Simulation summary

HISS run on substitutional fluorine impurity (F_O) in amorphous InGaZnO4, O site, d(O–In) = 2.06, 2.21, 2.24 Å and d(O–Zn) = 2.16 Å in the defect-free structure (remark: a learned potential made the glass; not checked against measurements; one site in one model; includes a lasting rearrangement of the glass) finished: (+/-) defect level below the bottom of the conduction band = -1.07 eV